AuIn$_4$Ir$_2$ (R$\bar{3}$m) / r2SCAN / permittivity at 633 nm (ε1): -4.4 / permittivity at 633 nm (ε2): 18
NiSe$_2$Zr$_6$ (P$\bar{6}$2m) / r2SCAN / permittivity at 633 nm (ε1): -0.85 / permittivity at 633 nm (ε2): 23